DFT results

antiperovskite Sc3AlC (Pm-3m)
functional: MS2
mean atomic volume: 18.4 A^3/atom